A Sb atom occupying a Hf lattice site (4-fold site) in HfZrS3Te (space group No. 10) (1 in 4) was studied in rVV10, where its ΔE_sub equals 3.77 eV.
Within DFT (LDA), a Mg atom occupying a Nb lattice site (site 2 of 2) in NbIr (space group No. 51) (1 in 12) (remark: doubtful: it includes the strain energy of another functional's geometry) is found to have a ΔE_sub of 0.77 eV.